[DFT-PBE] rock salt-derived Mg₂NbN₃ (C2/m): calculated band gap = 0.87 eV